First-principles data

- non-crystalline In-Ga oxide of metal composition In:Ga = 1:2, O atom (neighbours Ga at 1.84 Å (which has 4 O), Ga at 1.88 Å (5 O), In at 2.23 Å (6 O)), defect-free, quenched sample 4, rearranged to a lower-energy structure, broadened by 1 eV, energy axis aligned to the experimental ZnO peak: r2SCAN with a full core hole (remark: such values missed their lab check; a learned potential made the glass) O K-edge onset energy (σ = 0.25 Mb) 532.00 eV, O K-edge XAS centroid (528–548 eV) 538.50 eV, O K-edge XAS peak position (1st of 4 peaks) 533.8 eV, energy of the 2nd of 4 peaks in the O K-edge XANES 537.1 eV, O K-edge absorption peak energy (3rd of 4 peaks) 538.5 eV, O K-edge XANES peak energy (peak 4 of 4) 544.0 eV
- amorphous In-Ga-Zn oxide (In:Ga:Zn = 1:1:2), O atom (bonded to 3 In and 1 Ga at 1.92 to 2.20 Å), defect-free, quenched sample 7: HSE06 on r2SCAN geometries (remark: such values missed their lab check; a learned potential made the glass) ¹⁷O quadrupolar coupling constant C_Q -2.60 MHz
- monoclinic gallium oxide, Au replacing Ga (Au_Ga), charge -1, spin 1/2, on the Ga site with 6 O at a mean 2.00 Å, about C1 symmetry, nucleus: O with 2 Ga at 1.81 to 1.91 Å and 1 Au at 2.15 Å, 2.15 Å from the atom with the most spin: HSE06 spin-up minus spin-down p occupation in the atom's PAW sphere 0.106 electrons
- a-Sc₂O₃, one Kr atom, at one cell's bottleneck, in a ring of 5 Sc and 5 O atoms, centred 1.16 Å from the nearest atom of the undisturbed glass, closest contact Kr to O 2.52 Å: transition-state theory on r2SCAN+rVV10 (remark: not checked against measurements; a learned potential made the glass; bonds of the glass change; a lower path may be missing; uncertain by an order of magnitude or more; a real film may be far more permeable) decimal logarithm of the permeability P (mol m⁻¹ s⁻¹ Pa⁻¹) of that simulation cell in the dilute-gas limit at 25 °C -103.0, decimal logarithm of the permeability P (mol m⁻¹ s⁻¹ Pa⁻¹) of that simulation cell in the dilute-gas limit at 200 °C -70.3, decimal logarithm of the permeability P (mol m⁻¹ s⁻¹ Pa⁻¹) of that simulation cell in the dilute-gas limit at 400 °C -53.8
- silicon-I, Au–Se complex (Au_Si–Se_Si), global-minimum configuration found for each charge state: HSE06 (remark: a charge isn't stable at this strain) ΔEf at -2% biaxial strain in the (001) plane, lowest-energy defect orientation, q = -1, EF = E_VBM 0 meV, ΔEf at +2% biaxial strain in the (001) plane, lowest-energy defect orientation, q = -1, EF = E_VBM -315 meV
- clean niobium (110) surface, ordered monolayer of the thiol C10H5F17S (R-SH → RS* + ½ H2, R = 1H,1H,2H,2H-perfluorodecyl), grafting density 3.72 molecules/nm², 2 per simulation cell: BEEF-vdW on rev-vdW-DF2 geometries (remark: this kind of calculation missed its lab check; such changes were mostly too negative) change in work function after coating (Δφ) 0.28 eV
- wurtzite GaN (space group P63mc), Au on Ga's site, charge +1, spin 3/2, about C3v symmetry, nucleus: Ga with 4 N at 1.93 to 1.95 Å, 3.24 Å from the atom with the most spin, mean of 6 alike: PBEsol on HSE06 geometries ⁶⁹Ga nuclear quadrupole coupling eQV_zz/h 8.95 MHz, Voronoi spin population of the atom 0.007 electrons
- bare Al(111), reaction CoCp(CO)2 → Co(C5H5)(CO)* + CO* (dissociative adsorption), 1.10 nm² cell: r2SCAN+rVV10 (remark: not checked against measurements) adsorption energy before reaction, E(adsorbed) − E(separated) -1.32 eV, reaction energy from separated reactants to product -0.58 eV, ΔE_rxn from the separated reactants to the product, at the most favourable site found -0.70 eV
- wurtzite AlN (space group P63mc), Li on Al's site next to Mg on Al's site, charge 0, spin 3/2, about Cs symmetry, nucleus: N with 2 Al at 1.86 Å, 1 Li at 1.97 Å and 1 Mg at 2.08 Å, with the most spin: PBEsol on HSE06 geometries ¹⁴N isotropic hyperfine coupling constant 4.49 MHz, axial part b of the ¹⁴N hyperfine interaction (A∥ = a_iso + 2b) 8.04 MHz, ¹⁴N quadrupole coupling constant e²qQ/h 3.93 MHz, Voronoi spin population of the atom 0.640 electrons
- 4H-silicon carbide, Ge–H complex (Ge_Si–Hᵢ), cubic-like Si lattice site (k), N↑ − N↓ = 0 at charge +1 and 1 at charge 0 (moments in μB), local-minimum but not lowest-energy structure at charge +1: r²SCAN (remark: a lower electronic state was found; one charge is never the lowest (negative U); from an extrapolated curve; such values missed their lab check) structural relaxation energy of the q = 0 state from the atomic positions of the q = +1 state 1.73 eV
- AlCl₃* → AlCl₂* + Cl* on Al-terminated θ-CuAl₂(001) with 6.8 I/nm² preadsorbed, simulation cell of 1.46 nm² in the surface plane: harmonic transition-state theory on optB88-vdW//rev-vdW-DF2 (remark: the same calculation in rev-vdW-DF2 missed its lab check on clean surfaces' barriers; the surface itself rearranges; the saddle has no imaginary mode on a rigid slab; the layer rearranges into a higher form than its reference, and a lower one may exist; may be too fast, as any rise to the separated fragments isn't counted) log10 of the forward rate constant in s⁻¹ at 200 °C 0.5, log10 of the forward rate constant in s⁻¹ at 300 °C 2.4, log10 of the forward rate constant in s⁻¹ at 400 °C 3.8
- single Ag adatom on monolayer h-BN: r2SCAN+rVV10 adatom–B bond length (shortest) at the lowest-barrier diffusion transition state 2.75 Å, zTS − z_top(clean) for the lowest-barrier hop 2.72 Å, QTAIM (Bader) charge at the saddle point of the lowest-barrier hop 0.01 e, Hirshfeld spin moment (absolute value) of the diffusing adatom at the top of the lowest hopping barrier 0.85 μ_B
- unpassivated diamond (100) 2×1 with symmetric dimers, Cl atom (in Cl3Si; bonded to Si; one of 3 alike) of reacted SiCl4 (split into Cl3Si (on C) and Cl (on C)), adsorption density 0.99 nm⁻²: r2SCAN ΔSCF on r2SCAN+rVV10 geometries (remark: not checked against measurements; other products may be lower) Cl 2p3/2 XPS chemical shift referenced to the Cl atom bonded to Si in the free SiCl₄ molecule -1.46 eV, Cl 2p3/2 BE shift, initial-state part (reference: Cl bonded to Si in gas-phase SiCl₄) 0.13 eV, final-state component ΔE_final of the Cl 2p3/2 shift from Cl bonded to Si in SiCl₄ gas -1.59 eV
- alpha-Al2O3 (space group R-3c), As on O's site, net spin 0 μB at charge +3 and 1 μB at charge +2, in a metastable form at charge +2: DD-r2SCAN (remark: it has rearranged away from the named sites; one charge is never the lowest (negative U); such barriers missed their lab check, and real ones can be far lower) Marcus activation energy for electron capture by the defect in charge state +3 0.86 eV, classical hole capture barrier at charge +2 from the configuration coordinate diagram 1.80 eV, activation barrier for capture of a hole at charge +2, Marcus model 1.55 eV
- non-crystalline Hf₀.₅Zr₀.₅O₂ layer over a non-crystalline SiO₂ underlayer, Hf atom (bonded to 6 O at 1.99 to 2.15 Å; 3.7 Å from the defect's centre; 3.3 Å into the amorphous Hf0.5Zr0.5O2 from the interface) at interstitial H (charge +1; 4.6 Å into the amorphous Hf0.5Zr0.5O2 from the interface) in a stack: r2SCAN ΔSCF on HSE06 geometries (remark: atoms' shifts narrowly missed their lab check; one small model of the interface; the frozen core made Hf's shifts 21% too large in test molecules) change in the same atom's Hf 4f binding energy on introducing the defect 0.20 eV
- reaction Rh(acac)(cod)* → Rh(CH3C(O)CHC(CH2)O)(cod)* + H* on Rh(211) precovered with 7.9 O per nm², 1.78 nm² cell, acac: acetylacetonate, cod: 1,5-cyclooctadiene: rev-vdW-DF2 (remark: this method missed its lab check on clean surfaces' barriers; the surface itself rearranges) activation energy from the adsorbed reactant 1.40 eV
- Ru in fcc Ir (at the Σ7 (321)[-111] STGB), substitutional (Ir replaced), solute loading 3.62 atoms per nm²: r2SCAN + Landauer transport (remark: this method missed its lab check on pure metals' clean boundaries; the solute hardly binds there; the solute's site lies off the boundary plane; may not be converged) segregation-induced change in GB specific resistance 0.064 fΩ m², specific resistance (resistance × area) 0.819 fΩ m², average reflection probability R 62.1 %, Landauer conductance per unit area 0.7588 ×10¹⁵ S/m²
- substitutional hydrogen on an oxygen site (H_O) in amorphous SnO₂: DD-PBE0 (remark: a learned potential made the glass; not checked against measurements; some of its traps are shallow in r2SCAN, and may ionise in a larger cell; at some sites another trap is over 1 eV lower) SD of the (+1/-1) CTL over sites 0.45 eV, standard deviation of the (+1/-1) charge transition level over sites, after any downhill hop in each charge state 0.50 eV
- baddeleyite-type hafnium oxide, Ba–Nb complex (Ba_Hf–Nb_Hf), charge 0, spin 1/2, about C1 symmetry, nucleus: Hf with 7 O at 1.97 to 2.46 Å, 2.26 Å from the atom with the most spin: PBEsol on HSE06 geometries (remark: this charge is never the stable one; the isotropic part lacks core polarization) ¹⁷⁷Hf isotropic hyperfine parameter a_iso -16.3 MHz, dipolar ¹⁷⁷Hf hyperfine coupling constant T (A∥ = a_iso + 2T) -0.38 MHz
- Sc-N bond cleavage of Sc(OH)F(H₂O)-NHSc(OH)₂(H₂O) by aqueous H₂O₂ on a path conserving the O-O bond of H₂O₂, with Sc(OH)F(H₂O)-NHSc(OH)₂(H₂O) a cluster model of ScN, with 3 extra explicit water molecules and 1 M etchant, route where the new group first attaches to the metal: r2SCAN-D4/SMD//B3LYP-D4 (remark: this method missed its lab check; the change with temperature is unreliable; the metal has fewer neighbors than in many solids, so may react far more easily than its film; the metal may hold too few waters; ωB97M-V's barriers on metals are below measured ones; forms with a further bridge, which can be much lower, were left out) log10 of the per-bond transition state theory rate in s⁻¹ at 80 °C in 1 M etchant 6.0
- M-phase (P21/c) Hf₀.₅Zr₀.₅O₂ (110) film with 8 layers of metal ions and vacuum on both sides, alternating Hf/Zr layers, coverage of 1 HCl per 38 Å² surface cell on each side: r2SCAN+rVV10 (remark: not checked against measurements; sensitive to the arrangement of H) cation interlayer distance d_1,2, counted from the higher-vacuum-level face 1.371 Å, cation interlayer distance d_2,3, counted from the higher-vacuum-level face 2.193 Å, cation interlayer distance d_3,4, counted from the higher-vacuum-level face 1.476 Å, cation interlayer distance d_4,5, counted from the higher-vacuum-level face 2.141 Å, cation interlayer distance d_5,6, counted from the higher-vacuum-level face 1.481 Å, cation interlayer distance d_6,7, counted from the higher-vacuum-level face 2.178 Å
- clean titanium (0001) surface, ordered monolayer of the amine C6H7N (R-NH2 → RNH2*, R = phenyl): optB88-vdW on rev-vdW-DF2 geometries (remark: not checked against measurements; r2SCAN+rVV10's magnetism here may be an artefact; a small difference, which magnifies errors; at one density or more, not every molecule is bonded to the surface; at one density or more, a ring has leant over, and binds through its carbons; at one density or more, without spin, though the layer may be magnetic) reaction energy per additional molecule as coverage goes from 3.37 to 3.85 nm⁻² (negative if favourable) 1.9 eV, reaction energy per additional molecule as coverage goes from 3.85 to 4.49 nm⁻² (negative if favourable) -0.9 eV
- hydroxylated m-ZrO₂(-111) at a bridging OH coverage of 4.5 nm⁻², C atom (in C12H29N3Ta; bonded to 2 H, N and C; one of 4 alike) of the adsorbed product of the step O-H* + Ta(NtBu)(NEt2)3 → O-Ta(NtBu)(NEt2)2* + HNEt2, adsorption density 0.75 nm⁻²: r2SCAN ΔSCF on r2SCAN+rVV10 geometries (remark: not checked against measurements; the product may have lower forms) core-level C 1s binding-energy shift (relative to C bonded to 2 H, N and C in gaseous Ta(NtBu)(NEt2)3, a mean over 6 such atoms) -0.70 eV, initial-state part of the C 1s shift (relative to C bonded to 2 H, N and C in gaseous Ta(NtBu)(NEt2)3, a mean over 6 such atoms) 0.37 eV, final-state (screening) part of the C 1s shift (relative to C bonded to 2 H, N and C in gaseous Ta(NtBu)(NEt2)3, a mean over 6 such atoms) -1.07 eV
- H interstitial near the interface of pseudomorphic In₀.₅Ga₀.₅P with GaAs(001), 4.2 Å from interface 1 toward the GaAs bulk, bonded to 1 As and 1 Ga when q = +1, to 1 Ga when q = -1: HSE06 (remark: one site in one model; a metastable level; this method missed its lab check) vertical charge transition level above the GaAs VBM (charge +1 → 0) 1.46 eV, E(q = 0, geometry of q = +1) − E(q = 0, relaxed geometry) 0.24 eV, vertical charge transition level above the GaAs VBM (charge 0 → +1) 0.86 eV, E(q = +1, geometry of q = 0) − E(q = +1, relaxed geometry) 0.36 eV, configuration-coordinate difference ΔQ between the +1 and 0 charge states 2.8 amu^½ Å
- m-phase ZrO₂ (P21/c) with a titanium content of 12.5% of all cations, εxx = εyy = +2% referred to the polar phase's (001) plane, this phase's own lowest-energy orientation, one SQS realization, Zr₂₈Ti₄O₆₄: HSE06 on r2SCAN+rVV10 geometries (remark: not checked against measurements) relative energy with respect to the ferroelectric Pca2_1 film -78.4 meV per formula unit
- monolayer WSe2, etch step ClF3(g) → ClF2 (near the surface, with no covalent bond to it) + F (on 1 Se), where the ClF2 is held as an anion (ClF3 breaking its Cl-F bond), periodic slab with a lateral area of 1.51 nm²: r2SCAN+rVV10 (remark: its k-points omit Γ, so the gap may be too wide) E_HOMO (slab, before reaction, vs. vacuum) -5.40 eV, LUMO level of the slab before the etch step (E_vac = 0) -3.58 eV
- low-density amorphous InGaZnO₄ (4.75 g/cm³), O atom (neighbours Ga at 1.87 Å (which has 4 O), In at 2.07 Å (5 O), In at 2.24 Å (6 O); 1.81 Å from the defect) at an O vacancy (charge +2; the missing O was bonded to 2 In and 1 Ga; nearest metals Ga at 2.1 Å, In at 2.3 Å, In at 3.2 Å, In at 3.2 Å and Zn at 4.0 Å): r2SCAN ΔSCF (remark: not checked against measurements; a learned potential made the glass; includes a lasting rearrangement of the glass; without the cell's charged background, about 0.2 eV higher per unit of positive charge) EB(O 1s) − ⟨EB(O 1s, defect-free film)⟩ 0.37 eV
- Ge(100)-(2×1), with one H on each dimer atom, reacted RuO4 (split into GeHO3Ru (with GeH from the slab, on Ge) and O (on Ge)), coverage 0.78 per nm²: r2SCAN on r2SCAN+rVV10 geometries (remark: other products may be lower) E_vac(with adsorbate) − E_vac(without adsorbate) 0.30 eV
- rhombohedral lanthanum aluminate (space group #167), N–N complex (N_O–N_O), charge +2, C1 symmetry, local vibrational mode: the only one, mainly a stretch of N-N: HSE06 at r2SCAN's lattice (remark: its lab check passed, but had no case like this) harmonic wavenumber ν̃ 1510 cm-1
- zircon-type ZrSiO₄, P at an interstitial site (Pᵢ), Δμi = 0 for all elements, relative to the elemental phases: HSE06 (remark: a lower state may be missing; the guest may have taken a host atom's site; an unsure finite-size correction; not checked against measurements) formation energy E_f of the defect with charge +5 for a Fermi level at the top of the valence band -10.42 eV
- Co atom dissolved interstitially in amorphous MgSiO₃, charge state +3, averaged over the lowest-energy site in each cell: r²SCAN (remark: a learned potential made the glass) Bader charge on the Co atom 1.69 e, total magnetization 4 μ_B
- ZrN (space group Fm-3m), dissolved Fe, rich limits set by the pure elements or spontaneous vacancies, ignoring other compounds: r²SCAN (remark: this method missed its lab check) Q (V_Zr mechanism, equilibrium, Zr-rich, from the most stable site) 5.33 eV, activation energy for N-vacancy-mediated diffusion at equilibrium under Zr-rich conditions, referenced to the most stable site 2.79 eV, activation energy for Zr-vacancy-mediated diffusion at equilibrium under N-rich conditions, referenced to the most stable site 2.98 eV, Q (V_N mechanism, equilibrium, N-rich, from the most stable site) 9.30 eV